Calculated properties

## 4H-carborundum, niobium atom occupying a silicon lattice site, 4H, site Si_k, q = -1, 2S = 2, n_def = 1 × 10²⁰ cm⁻³, no phonon-carrier scattering, directional avg.
PBEsol (partly with r²SCAN force constants) + T-matrix and Boltzmann transport results
remark: the same calculation in r2SCAN missed its lab check on dopants that give free carriers; leaves out scattering by the defect's spin or reorientation; rough, as its electronic state depends on the k-points; sensitive to a small gap between the defect's levels
κ_lat at 300 K with the defects modeled as pure mass disorder: 186 W/mK